Compound; Case; Functional; avg. bond length (stretching bonds) [Å]
SiO2(101) (α-cristobalite, 4.9 single silanols/nm²); "band of the Si-O stretch of OH bonded to Si (mixed with the bend of OH bonded to Si; motion of the slab's own bonds; one mode per cell) at the reacting site before the step O-Hf(OMe)3* → O-HfH(OMe)2* + H2C=O (earlier: Hf(OMe)4 monomer binds at O-H and loses OMe as MeOH), 1.6 nm² surface cell"; PBEsol; 1.622